Compound; Space group; Theory; Birefringence; Refractive index
tetragonal Zr3GeO8; I-42m; r2SCAN, of the electrons alone, at long wavelengths; 0.086; 2.189
ZnTiN2; Pna21; r2SCAN, of the electrons alone, at long wavelengths; 0.092; 2.691